Computed values

HISS run on O_i near the SiO2/Si0.5Ge0.5(001) interface, Si0.5Ge0.5 coherently strained to Si, 2.4 Å deep in the amorphous SiO2 measured from interface #1, number of Si bonds 2 for charge 0 e and 2 for charge -2 e (remark: one site in one model; one charge is only metastable; the defect moves or rebonds away from this site; its depth differs with its charge; the same calculation in HSE06 missed its lab check) finished: (0/-1) charge transition level above the VBM of Si0.5Ge0.5 = -0.01 eV